Computed values

Crystal; Case; Theory; Remark; Result
chlorine-terminated m-HfO2(-111) with a Cl surface density of 9.2 nm⁻²; reaction Hf* + Cl* + CH4(g) → Hf(CH3)* + HCl(g) at a top Hf atom (originally bonded to 4 O and 3 Cl), 1.31 nm² slab cell; RPBE//r²SCAN+rVV10; "not checked against measurements; includes the strain of a crowded layer; may include a rearrangement of the surface"; reaction energy of the ligand uptake step -0.02 eV
O-deficient, Sr-doped monoclinic ZrO2 (P21/c), 3.12% of cation sites holding Sr and 1.56% of O sites empty for charge neutrality; film constrained in plane to the (001) net of the polar phase, biaxially strained by +3%, own lowest-energy orientation, alloy modeled by one Zr31SrO63 SQS; r²SCAN+rVV10; not checked against measurements; "tr(ε^S)/3 (static, relative) 20.2; low-frequency clamped dielectric constant normal to the film, long and twofold axes in-plane 22.1; mean electronic dielectric constant 4.80; smallest eigenvalue of the static εr tensor at zero strain change 17.2; intermediate principal static dielectric constant at constant strain 21.3; greatest principal value of the static relative permittivity tensor at zero strain change 22.2"